trigonal Mg₅ZnSTe₅ in P3m1 by r²SCAN => volume per atom 30.9 Å^3/atom